First-principles data

hafnium zirconate (HfZrO₄) [Pc], Sc_Hf–V_O complex, polar orthorhombic phase, Hf and Zr in alternate (001) planes, charge 0, spin 1/2, on the O site with 2 Hf and 1 Zr at a mean 2.11 Å, about C1 symmetry, nucleus: Zr with 6 O at 2.02 to 2.22 Å, with the most spin | HSE06 hybrid DFT | atomic f spin population ρf (PAW sphere): 0.001 electrons